Computed values

[rev-vdW-DF2] α-cristobalite SiO2(101) with a single-silanol density of 4.9 nm⁻², band of the Si-O stretch of OH bonded to Hf and Si (mixed with the motion of the slab's own bonds; one mode per cell) at the reacting site after the step B-O-H* + HfCl4 → B-O-HfCl3* + HCl (earlier: BCl3 binds at O-H and loses Cl as HCl, then H2O replaces the grafted group's Cl with OH, releasing HCl (twice)), A_cell = 1.6 nm² (remark: such values missed their lab check in r2SCAN+rVV10; the product may have lower forms): harmonic vibrational frequency = 861 1/cm